breithauptite (NiSb) (P63/mmc)
functional: r2SCAN meta-GGA
color coordinate L*: 79
CIELAB red-green coordinate a*: -1
color parameter b*: 20
metric chroma C*<sub>ab</sub>: 20